Computed values

Q: What does DFT-PBEsol give for Ti-site-substituted CaTiO3 in the perovskite structure (4 Zr per 8 f.u.) (1 SQS cell, unstressed, sp. gr. P1, apc ≤ bpc ≤ cpc, monodomain, 0 K, const. strain) (remark: the same calculation in r2SCAN+rVV10 missed its lab check; the cell is polar, so this may be a frozen ferroelectric's response; r2SCAN+rVV10 overestimates undoped CaTiO3's permittivity)?
A: The dielectric constant along a between fields of ±1 MV/cm is 75.4, the induced polarization P_ind (1 MV/cm, E ∥ a, stiffer sense) is 6.34 μC/cm², the energy storage density at 1 MV/cm along the a axis, in the stiffer sense is 2.98 J/cm³, the change in a-axis polarization from 0 to 1 MV/cm for the field polarity with the larger response is 6.83 μC/cm² and the volumetric energy density on charging to 1 MV cm⁻¹ in the dielectrically softer sense along a is 3.27 J/cm³.

Q: What does DFT (LDA) give for perovskite CaTiO3 ((001) film at 0% biaxial strain, space group Pnma, pseudocubic axes a ≤ b, single domain at 0 K and fixed strain) (remark: the same calculation in r2SCAN+rVV10 missed its lab check; r2SCAN+rVV10 overestimates undoped CaTiO3's permittivity)?
A: The ΔD/(ε0 ΔE) normal to the film between E = ±1 MV/cm is 145, the change in out-of-plane polarization from 0 to 1 MV/cm is 12.73 μC/cm² and the capacitive energy density at 1 MV/cm (E ⊥ film plane) is 5.48 J/cm³.

Task: estimate the r²SCAN+rVV10 with PBEsol's Born charges and ε∞ result for rutile-structured TiO2 with 1 scandium substituted for titanium and 1 interstitially incorporated hydrogen per 16 formula units (lowest-energy arrangement identified, unstressed, P1, a ≤ b in the ideal rutile setting, single-domain constant-strain response at 0 K) (remark: this method missed its lab check; the rutile cell can't hold a distortion that may lower it; functionals disagree on how polar it is; the cell is polar, so this may be a frozen ferroelectric's response; undoped rutile TiO2 comes out much too soft).
Answer: εr along c between E = −1 and +1 MV/cm 240, polarization change ΔP from 0 to 1 MV/cm along the stiffer of the ±c directions 16.99 μC/cm², stored energy density U for a 1 MV/cm field in the less polarizable sense of the c axis 7.48 J/cm³, P(1 MV/cm) − P(0) along c in the softer sense 25.40 μC/cm² and energy stored per unit volume at 1 MV/cm with the field along c in the more easily polarised sense 10.39 J/cm³

Q: What does r²SCAN+rVV10 with PBEsol's Born charges and ε∞ give for anatase TiO2 ((101) film at -2% biaxial strain, space group C2/m, the ideal anatase cell's axes, single domain at 0 K and fixed strain) (remark: this method missed its lab check)?
A: The ΔD/(ε0 ΔE) normal to the film between E = ±1 MV/cm is 62.6, the change in out-of-plane polarization from 0 to 1 MV/cm is 5.45 μC/cm² and the capacitive energy density at 1 MV/cm (E ⊥ film plane) is 2.70 J/cm³.

Q: What does r²SCAN+rVV10 with PBEsol's Born charges and ε∞ give for rutile TiO2 with 2 Al_Ti and 1 V_O per 16-f.u. cell (lowest-energy ordering sampled, (101) thin film, biaxial misfit strain of -1%, P1 structure, undistorted rutile axes, clamped single domain at 0 K) (remark: this method missed its lab check; the rutile cell can't hold a distortion that may lower it; for one orientation of the dopants; the cell is polar, so this may be a frozen ferroelectric's response; undoped rutile TiO2 comes out much too soft)?
A: The ΔD/(ε0 ΔE) normal to the film between E = ±1 MV/cm is 174, the field-induced polarization perpendicular to the film at 1 MV/cm, for the stiffer field polarity is 14.29 μC/cm² and the stored energy density at an out-of-plane field of 1 MV/cm in the stiffer direction is 5.76 J/cm³.

Task: estimate the r²SCAN+rVV10 with PBEsol's Born charges and ε∞ result for perovskite SrTiO3 with 1 Na for Sr and 1 F for O in 4 formula units (lowest arrangement found, stress-free, space group Cm, pseudocubic axes a ≤ b ≤ c, single domain at 0 K and fixed strain) (remark: this method missed its lab check; the cell is polar, so this may be a frozen ferroelectric's response; omits the quantum motion that keeps real SrTiO3 non-polar).
Answer: dielectric constant along b between fields of ±1 MV/cm 112, induced polarisation along the b axis at 1 MV/cm 9.80 μC/cm² and dielectric energy density at an applied field of 1 MV/cm in the b direction 4.00 J/cm³

Task: estimate the r²SCAN+rVV10 with PBEsol's Born charges and ε∞ result for perovskite-type CaTiO3 with 2 La and 1 vacancy, both on the Ca sublattice, per 8 formula units (lowest arrangement found, stress-free, space group Pmm2, pseudocubic axes a ≤ b ≤ c, single domain at 0 K and fixed strain) (remark: this method missed its lab check; the perovskite cell's tilts and polarity may come from its cation order; the cell is polar, so this may be a frozen ferroelectric's response; r2SCAN+rVV10 overestimates undoped CaTiO3's permittivity).
Answer: dielectric constant along a between fields of ±1 MV/cm 128, change in a-axis polarization from 0 to 1 MV/cm 11.22 μC/cm² and dielectric energy density under a field of 1 MV/cm applied along a 5.06 J/cm³

Q: What does r²SCAN+rVV10 with PBEsol's Born charges and ε∞ give for rutile TiO2 codoped with 1 Ca_Ti and 2 F_O per 16 f.u. (lowest-energy arrangement identified, unstressed, P1, a ≤ b in the ideal rutile setting, single-domain constant-strain response at 0 K) (remark: this method missed its lab check; the rutile cell can't hold a distortion that may lower it; the cell is polar, so this may be a frozen ferroelectric's response; undoped rutile TiO2 comes out much too soft)?
A: The εr along c between E = −1 and +1 MV/cm is 244, the polarization change ΔP from 0 to 1 MV/cm along the stiffer of the ±c directions is 20.03 μC/cm², the stored energy density U for a 1 MV/cm field in the less polarizable sense of the c axis is 9.06 J/cm³, the P(1 MV/cm) − P(0) along c in the softer sense is 23.03 μC/cm² and the energy stored per unit volume at 1 MV/cm with the field along c in the more easily polarised sense is 11.20 J/cm³.

Q: What does r²SCAN+rVV10 with PBEsol's Born charges and ε∞ give for perovskite-type LaLuO3 (epitaxial (001) film at +1% misfit strain, P21/m symmetry, apc ≤ bpc, single-domain state at 0 K, strain held fixed) (remark: not checked against measurements)?
A: The ΔD/(ε0 ΔE) normal to the film between E = ±1 MV/cm is 26.6, the change in out-of-plane polarization from 0 to 1 MV/cm is 2.27 μC/cm² and the capacitive energy density at 1 MV/cm (E ⊥ film plane) is 1.15 J/cm³.

Q: What does DFT (LDA) give for (In, F) co-doped anatase TiO2 (1 In_Ti + 1 F_O in 8 f.u.) (lowest arrangement found, stress-free, space group Cmm2, the ideal anatase cell's axes a ≤ b, single domain at 0 K and fixed strain) (remark: the same calculation in r2SCAN+rVV10 missed its lab check)?
A: The dielectric constant along b between fields of ±1 MV/cm is 59.4, the induced polarisation along the b axis at 1 MV/cm is 5.17 μC/cm² and the dielectric energy density at an applied field of 1 MV/cm in the b direction is 2.55 J/cm³.

Q: What does DFT (LDA) give for (Y, W) co-doped rutile TiO2 with 2 Y and 1 W on Ti sites in 8 formula units (stress-free orthorhombic cell (Imm2), most stable ordering examined, axes of the rutile prototype with a ≤ b, constant-strain values for one domain at 0 K) (remark: the same calculation in r2SCAN+rVV10 missed its lab check; the cell is polar, so this may be a frozen ferroelectric's response; undoped rutile TiO2 comes out much too soft)?
A: The dielectric constant along b between fields of ±1 MV/cm is 43.7, the ΔPb at 1 MV/cm (stiffer polarity) is 3.75 μC/cm², the b-axis energy storage density (ESD) at 1 MV/cm in the stiffer sense is 1.84 J/cm³, the electric-field-induced polarisation under 1 MV/cm in the more polarisable sense of the b axis is 3.80 μC/cm² and the stored energy density U under an electric field of 1 MV/cm in the more polarizable sense along b is 1.88 J/cm³.

Q: What does DFT-PBEsol give for rutile TiO2 with 2 Sc_Ti and 1 V_O per 8-f.u. cell (+2% biaxially strained (001) film, most stable arrangement identified, orthorhombic Imm2, axes as in ideal rutile, taking a ≤ b, single-domain state at constant strain and 0 K) (remark: the same calculation in r2SCAN+rVV10 missed its lab check; undoped rutile TiO2 comes out much too soft)?
A: The ΔD/(ε0 ΔE) normal to the film between E = ±1 MV/cm is 39.9, the change in out-of-plane polarization from 0 to 1 MV/cm is 3.44 μC/cm² and the capacitive energy density at 1 MV/cm (E ⊥ film plane) is 1.71 J/cm³.

Task: estimate the DFT (LDA) result for perovskite-type AgNbO3 (P21/c, fully optimized at zero pressure, pseudocubic axes ordered a ≤ b ≤ c, single-domain fixed-cell response at 0 K) (remark: the same calculation in r2SCAN+rVV10 missed its lab check; the field probably drives it into or near another form).
Answer: dielectric constant along b between fields of ±1 MV/cm 228, induced polarisation along the b axis at 1 MV/cm 20.08 μC/cm² and dielectric energy density at an applied field of 1 MV/cm in the b direction 12.36 J/cm³

Task: estimate the r²SCAN+rVV10 with PBEsol's Born charges and ε∞ result for (La, Al) co-doped Ruddlesden-Popper Sr4Ti3O10 (2 La on Sr sites and 2 Al on Ti sites per 2 formula units) (lowest arrangement found, stress-free, space group C2, the ideal Ruddlesden-Popper cell's axes a ≤ b, single domain at 0 K and fixed strain) (remark: this method missed its lab check; functionals disagree on whether it's polar).
Answer: dielectric constant along b between fields of ±1 MV/cm 49.2, induced polarisation along the b axis at 1 MV/cm 4.27 μC/cm² and dielectric energy density at an applied field of 1 MV/cm in the b direction 2.11 J/cm³

Task: estimate the DFT-PBEsol result for a (111) SrTiO3/BaTiO3 perovskite SL (alternating 1 and 1 cation layers, zero-stress cell, space group R3m, pseudocubic axes a ≤ b ≤ c, single domain, 0 K, constant strain) (remark: the same calculation in r2SCAN+rVV10 missed its lab check; the cell is polar, so this may be a frozen ferroelectric's response; omits the quantum motion that keeps real SrTiO3 non-polar).
Answer: dielectric constant perpendicular to the layers from a finite difference between ±1 MV/cm 68.4, polarization induced by 1 MV/cm (normal to the layers, in the stiffer sense) 4.69 μC/cm², energy density stored at 1 MV/cm (normal to the layers, in the stiffer sense) 2.20 J/cm³, polarization induced by 1 MV/cm (normal to the layers, in the softer sense) 7.25 μC/cm² and energy density stored at 1 MV/cm (normal to the layers, in the softer sense) 4.00 J/cm³

Task: estimate the DFT (LDA) result for rutile TiO2 ((100) film strained 25% of the way to the lattice of RhO2, space group Pnnm, the ideal rutile cell's axes, single domain at 0 K and fixed strain) (remark: the same calculation in r2SCAN+rVV10 missed its lab check; functionals disagree on whether it's polar; undoped rutile TiO2 comes out much too soft).
Answer: ΔD/(ε0 ΔE) normal to the film between E = ±1 MV/cm 205, change in out-of-plane polarization from 0 to 1 MV/cm 18.03 μC/cm² and capacitive energy density at 1 MV/cm (E ⊥ film plane) 8.12 J/cm³

Q: What does DFT-PBEsol give for a perovskite (BaTiO3)_8 cell with 1 O missing and Ga occupying 2 of the Ti positions (lowest arrangement found, stress-free, space group P4mm, pseudocubic axes a ≤ b ≤ c, single domain at 0 K and fixed strain) (remark: the same calculation in r2SCAN+rVV10 missed its lab check; the cell is polar, so this may be a frozen ferroelectric's response)?
A: The dielectric constant along b between fields of ±1 MV/cm is 117, the induced polarisation along the b axis at 1 MV/cm is 10.23 μC/cm² and the dielectric energy density at an applied field of 1 MV/cm in the b direction is 3.54 J/cm³.

Task: estimate the r²SCAN+rVV10 with PBEsol's Born charges and ε∞ result for the 8-formula-unit anatase TiO2 supercell with 1 Sn substituted for Ti ((101) film at +2% biaxial strain, space group Cm, the ideal anatase cell's axes, single domain at 0 K and fixed strain) (remark: this method missed its lab check).
Answer: ΔD/(ε0 ΔE) normal to the film between E = ±1 MV/cm 43.1, field-induced polarization perpendicular to the film at 1 MV/cm, for the stiffer field polarity 3.70 μC/cm² and stored energy density at an out-of-plane field of 1 MV/cm in the stiffer direction 1.83 J/cm³

Task: estimate the DFT (LDA) result for (Al, Ta) co-doped rutile TiO2 with 1 Al and 1 Ta on Ti sites in 8 formula units (pseudomorphic (101) film on MoO2, lowest-energy arrangement identified, space group P1, parent rutile axes, single-domain constant-strain response at 0 K) (remark: the same calculation in r2SCAN+rVV10 missed its lab check; for one orientation of the dopants; undoped rutile TiO2 comes out much too soft).
Answer: ΔD/(ε0 ΔE) normal to the film between E = ±1 MV/cm 92.6, field-induced polarization perpendicular to the film at 1 MV/cm, for the stiffer field polarity 7.88 μC/cm² and stored energy density at an out-of-plane field of 1 MV/cm in the stiffer direction 3.84 J/cm³

Q: What does DFT (LDA) give for rocksalt MgO with 1 Mg replaced by Be in a supercell of 16 formula units ((111) film clamped to the lattice of NbN, space group Cm, pseudocubic axes a ≤ b ≤ c, single domain at 0 K and fixed strain) (remark: not checked against measurements; r2SCAN+rVV10 misses the rise in permittivity seen in real (Be,Mg)O films)?
A: The ΔD/(ε0 ΔE) normal to the film between E = ±1 MV/cm is 12.0, the change in out-of-plane polarization from 0 to 1 MV/cm is 0.97 μC/cm² and the capacitive energy density at 1 MV/cm (E ⊥ film plane) is 0.49 J/cm³.

Q: What does r²SCAN+rVV10 with PBEsol's Born charges and ε∞ give for perovskite SrTiO3:La,Al (1 La_Sr + 1 Al_Ti per 4 f.u.) (lowest arrangement found, (001) film clamped to the lattice of SrVO3, space group P2, pseudocubic axes a ≤ b, single domain at 0 K and fixed strain) (remark: this method missed its lab check; for one orientation of the dopants; omits the quantum motion that keeps real SrTiO3 non-polar)?
A: The ΔD/(ε0 ΔE) normal to the film between E = ±1 MV/cm is 68.5, the field-induced polarization perpendicular to the film at 1 MV/cm, for the stiffer field polarity is 5.95 μC/cm² and the stored energy density at an out-of-plane field of 1 MV/cm in the stiffer direction is 2.90 J/cm³.

Task: estimate the DFT-PBEsol result for Ti-site-substituted SrTiO3 in the perovskite structure (1 Zr per 4 f.u.) (P4 phase, (001) film epitaxially constrained to the SrVO3 lattice, pseudocubic axes a ≤ b, single domain at constant strain and 0 K) (remark: the same calculation in r2SCAN+rVV10 missed its lab check; for one orientation of the dopants; the cell is polar, so this may be a frozen ferroelectric's response; omits the quantum motion that keeps real SrTiO3 non-polar).
Answer: ΔD/(ε0 ΔE) normal to the film between E = ±1 MV/cm 43.8, field-induced polarization perpendicular to the film at 1 MV/cm, for the stiffer field polarity 3.53 μC/cm² and stored energy density at an out-of-plane field of 1 MV/cm in the stiffer direction 1.72 J/cm³

Q: What does r²SCAN+rVV10 with PBEsol's Born charges and ε∞ give for rutile-structured TiO2 with 1 aluminum substituted for titanium and 1 interstitially incorporated hydrogen per 8 formula units (most stable arrangement found, (110)-oriented film, -2% in-plane biaxial strain, P1 symmetry, axes of the ideal rutile cell, a ≤ b, monodomain, clamped-cell response at 0 K) (remark: this method missed its lab check; the cell is polar, so this may be a frozen ferroelectric's response; undoped rutile TiO2 comes out much too soft)?
A: The ΔD/(ε0 ΔE) normal to the film between E = ±1 MV/cm is 64.1, the field-induced polarization perpendicular to the film at 1 MV/cm, for the stiffer field polarity is 4.67 μC/cm² and the stored energy density at an out-of-plane field of 1 MV/cm in the stiffer direction is 2.24 J/cm³.

Task: estimate the r²SCAN+rVV10 with PBEsol's Born charges and ε∞ result for a superlattice of alternating (001) layers of rock-salt SrO and BaO (3 and 1 cation planes in turn, stress-free, space group P4/mmm, pseudocubic axes a ≤ b, single domain at 0 K and fixed strain) (remark: not checked against measurements).
Answer: dielectric constant perpendicular to the layers from a finite difference between ±1 MV/cm 39.0, induced polarization perpendicular to the layers at E = 1 MV/cm 3.36 μC/cm² and Wst (1 MV/cm, E ⊥ layers) 1.63 J/cm³

Q: What does r²SCAN+rVV10 with PBEsol's Born charges and ε∞ give for rutile TiO2 with 1 O replaced by S in a supercell of 8 formula units (stress-free, space group Cm, the ideal rutile cell's axes a ≤ b, single domain at 0 K and fixed strain) (remark: this method missed its lab check; the cell is polar, so this may be a frozen ferroelectric's response; undoped rutile TiO2 comes out much too soft)?
A: The εr along c between E = −1 and +1 MV/cm is 105, the induced polarization along c at 1 MV/cm is 9.21 μC/cm² and the energy-storage density W at E = 1 MV/cm (E ∥ c) is 4.63 J/cm³.

Q: What does DFT-PBEsol give for Ba-site-substituted BaZrO3 in the perovskite structure (1 Ca per 8 f.u.) (stress-free, space group Pm, pseudocubic axes a ≤ b ≤ c, single domain at 0 K and fixed strain) (remark: not checked against measurements; the cell is polar, so this may be a frozen ferroelectric's response)?
A: The dielectric constant along a between fields of ±1 MV/cm is 52.6, the change in a-axis polarization from 0 to 1 MV/cm is 4.57 μC/cm² and the dielectric energy density under a field of 1 MV/cm applied along a is 2.28 J/cm³.

Task: estimate the DFT-PBEsol result for (Ga, Cl) co-doped anatase TiO2 (2 Ga_Ti + 2 Cl_O in 8 f.u.) (minimum-energy configuration among those examined, no residual stress, sp. gr. P21, anatase parent-cell axes (a ≤ b), monodomain at constant strain and 0 K) (remark: the same calculation in r2SCAN+rVV10 missed its lab check; the anatase cell is probably only metastable).
Answer: dielectric constant along b between fields of ±1 MV/cm 31.6, ΔPb at 1 MV/cm (stiffer polarity) 2.70 μC/cm², b-axis energy storage density (ESD) at 1 MV/cm in the stiffer sense 1.34 J/cm³, electric-field-induced polarisation under 1 MV/cm in the more polarisable sense of the b axis 2.72 μC/cm² and stored energy density U under an electric field of 1 MV/cm in the more polarizable sense along b 1.36 J/cm³

Q: What does DFT-PBEsol give for perovskite-type KTaO3 ((001) film at +3% biaxial strain, space group Amm2, pseudocubic axes a ≤ b, single domain at 0 K and fixed strain) (remark: the same calculation in r2SCAN+rVV10 missed its lab check; the soft mode is very sensitive to the pseudopotentials)?
A: The ΔD/(ε0 ΔE) normal to the film between E = ±1 MV/cm is 36.7, the change in out-of-plane polarization from 0 to 1 MV/cm is 3.16 μC/cm² and the capacitive energy density at 1 MV/cm (E ⊥ film plane) is 1.58 J/cm³.

Task: estimate the DFT (LDA) result for rutile TiO2 codoped with 1 Bi_Ti and 1 F_O per 8 f.u. (lowest-energy config. found, zero-stress cell, s.g. Cm, ideal-rutile axes a ≤ b, monodomain, const. strain, 0 K) (remark: the same calculation in r2SCAN+rVV10 missed its lab check; undoped rutile TiO2 comes out much too soft).
Answer: εr along c between E = −1 and +1 MV/cm 65.5, polarization change ΔP from 0 to 1 MV/cm along the stiffer of the ±c directions 5.66 μC/cm², stored energy density U for a 1 MV/cm field in the less polarizable sense of the c axis 2.82 J/cm³, P(1 MV/cm) − P(0) along c in the softer sense 5.76 μC/cm² and energy stored per unit volume at 1 MV/cm with the field along c in the more easily polarised sense 2.89 J/cm³

Q: What does DFT (LDA) give for perovskite-type CaTiO3 ((001) film clamped to the lattice of SrVO3, space group P21/m, pseudocubic axes a ≤ b, single domain at 0 K and fixed strain) (remark: the same calculation in r2SCAN+rVV10 missed its lab check; r2SCAN+rVV10 overestimates undoped CaTiO3's permittivity)?
A: The ΔD/(ε0 ΔE) normal to the film between E = ±1 MV/cm is 135, the change in out-of-plane polarization from 0 to 1 MV/cm is 11.87 μC/cm² and the capacitive energy density at 1 MV/cm (E ⊥ film plane) is 5.23 J/cm³.

Task: estimate the DFT-PBEsol result for perovskite-phase SrHfO3 with 1 scandium and 1 niobium co-substituted for hafnium in every 8 formula units (lowest arrangement found, stress-free, space group P-1, pseudocubic axes a ≤ b ≤ c, single domain at 0 K and fixed strain) (remark: not checked against measurements).
Answer: dielectric constant along b between fields of ±1 MV/cm 37.1, induced polarisation along the b axis at 1 MV/cm 3.19 μC/cm² and dielectric energy density at an applied field of 1 MV/cm in the b direction 1.59 J/cm³

Task: estimate the DFT (LDA) result for the 8-formula-unit anatase TiO2 supercell with 3 Te substituted for Ti (single quasirandom P1 supercell at zero stress, a ≤ b along the ideal anatase axes, single-domain state at 0 K with strain held fixed) (remark: the same calculation in r2SCAN+rVV10 missed its lab check; the anatase cell is partly reconstructed; the cell is polar, so this may be a frozen ferroelectric's response).
Answer: εr along c between E = −1 and +1 MV/cm 41.8, polarization change ΔP from 0 to 1 MV/cm along the stiffer of the ±c directions 3.57 μC/cm², stored energy density U for a 1 MV/cm field in the less polarizable sense of the c axis 1.77 J/cm³, P(1 MV/cm) − P(0) along c in the softer sense 3.65 μC/cm² and energy stored per unit volume at 1 MV/cm with the field along c in the more easily polarised sense 1.83 J/cm³